Computed values

Task: estimate the DFT (r2SCAN) result for an O atom (bonded to 1 In, 1 Ga and 2 Zn; 3.96 Å from the defect) at interstitial H (charge +1; as a hydroxyl; nearest metals Zn at 2.3 Å, Ga at 2.4 Å, Zn at 2.8 Å, In at 3.0 Å and Ga at 3.1 Å) in amorphous InGaZnO4 (remark: not checked against measurements; a learned potential made the glass; the structure isn't a minimum in HSE06; includes a lasting rearrangement of the glass; without the cell's charged background, about 0.2 eV higher per unit of positive charge; with the core hole its sign may differ).
Answer: initial-state O 1s core-level shift (CLS) from the mean O binding energy in the defect-free film 0.17 eV and O 1s binding energy shift without final-state effects, relative to the same atom in the absence of the defect 0.19 eV

Q: What does HSE06 (relaxed in HSE06) give for V_O in a-In-Zn-O (In:Zn = 5:1) (174-atom cell, configuration 1) (remark: a learned potential made the glass; not checked against measurements; the RPA puts such levels lower in energy)?
A: The depth of the thermodynamic transition level ε(+2/0) below the CBM, using the most stable site for each charge is -0.38 eV.

Q: What does transition-state theory on optB88-vdW//r2SCAN+rVV10 give for the reaction O-H* + Hf(NMe2)4 → O-Hf(NMe2)3* + HNMe2 (Hf(NMe2)4 = tetrakis(dimethylamido)hafnium) at a full inhibitor layer of butyl(dimethylamino)dimethylsilane (bound by SiMe2(nBu)(NMe2) + H* → SiC6H15* + C2H7N; 2.1 per nm²), less one molecule per cell, on amorphous SiO₂ with 4.1 OH/nm² (supercell area 1.45 nm², p_gas = 10 Pa) (remark: not checked against measurements; from a constrained structure, not a true saddle; one patch of a glass that a learned potential made; the slab has a lower form; with estimated vibrations)?
A: The Arrhenius activation energy of the surface reaction starting from the adsorbed state at 250 °C is 0.10 eV, the log10 of the first-order rate constant for reaction of the adsorbed species, in s⁻¹, at 250 °C is 8.9, the log10 of the back-reaction rate constant in s⁻¹ at 250 °C is 3.4 and the log10 of the reactive sticking probability at 250 °C is 0.0.

Task: estimate the rev-vdW-DF2 result for solid Cu(C8H14NO)2 (C8H14NO has SMILES CC([O-])=CC(C)=NC(C)C) (2 formula units per primitive cell of the C2/c molecular crystal) (remark: this method missed its lab check on differences between like compounds; probably too high, as the crystal has no thermal expansion or disorder).
Answer: sublimation entropy ΔS_sub at 298 K and 1 bar 234 J/(mol K)

Q: What does r2SCAN+rVV10 give for adsorbed SiCl₂ on the hydroxylated (-111) surface of monoclinic HfO₂, with 2.3 terminal and 2.3 bridging OH groups per nm² (adsorbed without dissociation, 0.76/nm²) (remark: at best metastable, as a reacted form is lower in r2SCAN+rVV10)?
A: The shortest Cl(adsorbate)-Hf(surface) bond length is 2.69 angstrom, the shortest Si(adsorbate)-O(surface) bond length is 1.79 angstrom and the largest change in d(Si–Cl) from the free to the adsorbed molecule is 0.324 angstrom.

Task: estimate the RPBE//rev-vdW-DF2 result for the CH₂C(O)CHCHCH* + O* → CH₂C(O)CHCCH* + OH* step on the (110) surface of Mo (remark: not checked against measurements).
Answer: ΔE_r (each adsorbed species calculated separately) 0.64 eV

Task: estimate the rev-vdW-DF2 result for the adsorbate cyclo[CCHCHCHCH] on an Al₃Sc(111) slab with Al and Sc both in the terminating layer (remark: this method missed its lab check).
Answer: formation energy relative to CH₄(g) and H₂(g) 4.89 eV

Task: estimate the hybrid DFT (HSE06) result for C at an interstitial site near the interface between (11-20)-oriented 4H-SiC and its SiO₂ overlayer (0.9 Å into the 4H-SiC from interface 1, bonded to 1 C + 2 Si at charge +2, bonded to 1 C + 3 Si at charge -2) (remark: one site in one model; the defect moves or rebonds away from this site).
Answer: M_tot (spin) for charge state +1 1 Bohr magnetons, minimum bond length at the C atom (C–C bond), charge state +1 1.454 angstrom, partial charge of the carbon atom from intrinsic atomic orbitals, charge state +1 -0.60 e and largest atomic Hirshfeld spin population, on C, charge state +1 0.37 Bohr magnetons

Q: What does optB88-vdW//rev-vdW-DF2 give for monoclinic Pd₅B₂ in C2/c (remark: not checked against measurements; counts from a falsely ferromagnetic state of an element)?
A: The temperature-dependent free energy of formation evaluated at 200 °C in the harmonic approximation is -0.248 eV atom⁻¹, the temperature-dependent free energy of formation evaluated at 300 °C in the harmonic approximation is -0.252 eV atom⁻¹ and the temperature-dependent free energy of formation evaluated at 400 °C in the harmonic approximation is -0.256 eV atom⁻¹.

Task: estimate the DFT (LDA) result for rutile-type TiO₂ with 1 Ge substituted for Ti per 8 formula units ((110) film coherently strained to IrO₂, space group Cm, ideal rutile axes with a ≤ b, single domain, constant strain, T = 0 K) (remark: the same calculation in r2SCAN+rVV10 missed its lab check; for one orientation of the dopants; seems to include a switch that may be irreversible; the cell is polar, so this may be a frozen ferroelectric's response; r2SCAN+rVV10 missed a lab check of how strain shifts anatase's soft mode; undoped rutile TiO2 comes out much too soft).
Answer: out-of-plane induced polarization at 1 MV/cm (softer sense) 21.52 μC/cm² and out-of-plane energy storage density at 1 MV/cm (softer polarity) 4.78 J/cm³

Task: estimate the transition-state theory with Eckart tunneling on ωB97M-V//ωB97X-D3(BJ) result for the gas-phase ligand exchange Co(CH2CHCH2)(CO)3 + Zn(C2H5)2 → Co(C2H5)(CO)3 + Zn(CH2CHCH2)(C2H5) (remark: not checked against measurements).
Answer: decadic logarithm of the reaction rate constant in cm³ per molecule per second at 100 °C in the high-pressure limit -23.6, decadic logarithm of the reaction rate constant in cm³ per molecule per second at 200 °C in the high-pressure limit -22.0, decadic logarithm of the reaction rate constant in cm³ per molecule per second at 300 °C in the high-pressure limit -21.0 and decadic logarithm of the reaction rate constant in cm³ per molecule per second at 400 °C in the high-pressure limit -20.2

Q: What does DFT (r2SCAN) give for an aluminum monovacancy in sapphire (Al₂O₃) (net magnetization 2 μB (q = +1), 3 μB (q = 0), metastable geometry for q = 0) (remark: the spin is unsure; a lower electronic state was found; one vibration describes it poorly; one charge would lose its carrier to a band; from an extrapolated curve; such values missed their lab check)?
A: The S_HR in charge state +1, from the geometry of charge state 0 is 23.